| Compound | Space group | System | Functional | Remark | Result |
|---|---|---|---|---|---|
| c-boron nitride | - | silicon–magnesium defect pair (SiB–MgB), charge +1, spin 1/2, about Cs symmetry, nucleus: N with 3 B at 1.53 to 1.54 Å and 1 Mg at 1.84 Å, with the most spin | DD-PBE0 on HSE06 geometries | - | isotropic hyperfine parameter A_iso of ¹⁴N 27.2 MHz; ¹⁴N dipolar HFCC A_dip (A∥ = A_iso + 2A_dip) 26.4 MHz; ¹⁴N NQCC 1.24 MHz; net unpaired spin inside the atomic Voronoi polyhedron 0.463 electrons |
| wurtzite GaN | P63mc | Mn on Ga's site next to interstitial F, charge +1, spin 1, about Cs symmetry, nucleus: N with 1 Mn at 1.90 Å and 3 Ga at 1.97 to 2.10 Å, 1.9 Å from the atom with the most spin, mean of 2 alike | hybrid DFT (HSE06) | may be spin-contaminated | isotropic hyperfine parameter A_iso of ¹⁴N -3.77 MHz; ¹⁴N dipolar HFCC A_dip (A∥ = A_iso + 2A_dip) -5.18 MHz; ¹⁴N NQCC 2.66 MHz; EFG asymmetry (V_xx − V_yy)/V_zz 0.75; net unpaired spin inside the atomic Voronoi polyhedron -0.209 electrons; s-orbital spin population in the atom's PAW sphere -0.006 electrons |